Simulation summary

compound  symmetry  method  remark  energy of mixing from ZnSiAs2 and ZnSiSb2 in the I-42d structure [meV/atom]
ZnSiSbAs  I212121  B1WC  doubtful: it includes the strain energy of another functional's geometry  34.10
Zn$_2$Si$_2$Sb$_3$As  C2  B1WC  doubtful: it includes the strain energy of another functional's geometry  14.73